First-principles data

Crystal  Symmetry  System  Method  Remark  Stable charge state for all Fermi levels in the gap [e]
Ge  -  phosphorus–sulfur defect pair (PGe–SGe)  hybrid DFT (HSE06)  shallow levels aren't counted  1
GaAs  -  silicon–silicon defect pair (SiGa–SiGa)  hybrid DFT (HSE06)  shallow levels aren't counted  2
tetragonal SnO  -  nitrogen–nitrogen defect pair (NO–NO)  hybrid DFT (HSE06)  shallow levels aren't counted  -2
diamond cubic Si  Fd-3m  B on Si's site next to P on Si's site  hybrid DFT (HSE06)  shallow levels aren't counted  0
3C-SiC  -  nitrogen–nitrogen defect pair (NC–NC)  hybrid DFT (HSE06)  shallow levels aren't counted  2
GaN  -  sulfur substituting for nitrogen (SN)  hybrid DFT (HSE06)  shallow levels aren't counted  1
wurtzite ZnO  P63mc  Cl on O's site next to Ga on Zn's site  hybrid DFT (HSE06)  shallow levels aren't counted  2
CuAu-I ordered InGaAs2  P-4m2  beryllium–beryllium defect pair (BeGa–BeGa), an ordered alloy  hybrid DFT (HSE06)  Be_Ga–Be_Ga(-2) can rearrange into a lower defect; shallow levels aren't counted  -2
zinc-blende SiGe  -  arsenic–gallium defect pair (AsSi–GaSi), an ordered alloy  hybrid DFT (HSE06)  As_Si–Ga_Si(0) can rearrange into a lower defect; shallow levels aren't counted  0
monoclinic InGaZnO4  P2/m  tin substituting for indium (SnIn), an ordered alloy  hybrid DFT (HSE06)  shallow levels aren't counted  1
zinc-blende InP  F-43m  Mg on In's site next to Sn on In's site  hybrid DFT (HSE06)  shallow levels aren't counted  0
GaP  -  magnesium–tellurium defect pair (MgGa–TeP)  hybrid DFT (HSE06)  shallow levels aren't counted  0
2H-WSe2  -  tantalum–hydrogen defect pair (Ta_W–H_i)  hybrid DFT (HSE06)  shallow levels aren't counted  0
rutile SnO2  P42/mnm  Sb on Sn's site next to Ta on Sn's site  hybrid DFT (HSE06)  shallow levels aren't counted  2
GaSb  -  tellurium substituting for antimony (TeSb)  hybrid DFT (HSE06)  shallow levels aren't counted  1
2H-WS2  P63/mmc  chlorine–tantalum defect pair (ClS–TaW)  hybrid DFT (HSE06)  shallow levels aren't counted  0